{"formula": "AlBP2", "sg": "P-4m2", "xc": "WC", "theoretical E_gap [eV]": 0.5}
{"formula": "monoclinic Ba4Ge2Se4TeS3", "sg": "Pm, monoclinic", "xc": "DFT (r2SCAN)", "theoretical E_gap [eV]": 1.9}
{"formula": "rhombohedral NiClBr", "sg": "R3m, rhombohedral", "xc": "DFT (r2SCAN)", "theoretical E_gap [eV]": 1.7}
{"formula": "(11-20)-oriented hexagonal zinc sulfide surface", "case": "9.5 Å film", "xc": "HSE06@PBE", "theoretical E_gap [eV]": 3.9, "experiment": "bulk ZnS (2H, P63mc): band gap 3.91 eV (2 K, gap at Gamma)"}
{"formula": "Pb4TeSe3", "sg": "Pm-3m", "xc": "DFT-PBE", "theoretical E_gap [eV]": 0.3}
{"formula": "Al2GaP2As", "sg": "Imm2", "case": "(010) surface, 5.9 Å film", "xc": "HSE06@PBE", "theoretical E_gap [eV]": 0.9}
{"formula": "(110)-oriented tetragonal K2ClBr surface", "sg": "P4/mmm, tetragonal", "case": "6.6 Å film", "xc": "HSE06@PBE", "theoretical E_gap [eV]": 5.7}
{"formula": "orthorhombic Sn3Sb2As", "sg": "Immm, orthorhombic", "xc": "DFT-PBE", "theoretical E_gap [eV]": 0.0}